Computed values

r2SCAN+D3(BJ) run on Ca2CdIBr5 (Cm, #8) finished: volume = 32.7 Å³/atom
r²SCAN run on Ta4AlW5 (P4/mmm, #123), +1% equibiaxial strain in (001), other strain components zero finished: lowest optical phonon at the zone centre (negative if imaginary) = 44.12 cm⁻¹
PET-OMat-S (machine-learned potential) run on CuIn4 (Pm-3m, #221) finished: lowest optical phonon at the zone centre (negative if imaginary) = 11.59 cm⁻¹
PET-OMat-S (machine-learned potential) run on BeHgS2 (Cm), +0.75% biaxial strain in the (001) plane finished: volume = 19.9 Å³/atom
r²SCAN run on V6C3N (R3) finished: volume = 10.1 Å³/atom
r2SCAN+rVV10 run on SrPdAlSi2 (I-4m2) finished: density of states within about 0.2 eV of the Fermi level = 0.229 states/eV per atom
r²SCAN run on NbMnRuIr (F-43m, #216), +1% equibiaxial strain in (111), other strain components zero finished: net moment = 1.23 μB/atom
r²SCAN run on NaCP (Cc, #9) finished: density = 1.604 g/cm³, mean distance to the nearest neighbour = 1.905 Å, lattice constant a = 7.479 Å, lattice constant b = 4.199 Å, lattice constant c = 8.823 Å, β of the conventional cell = 99.59 °